Formula; Space group; Method; Depth of the Ce³⁺ 5d level below the conduction band minimum [eV]
orthorhombic LaTl2Cl5; Pnma; r2SCAN+U, at the excited state's structure; 0.68
monoclinic LaPO4; -; r2SCAN+U, at the excited state's structure; 1.51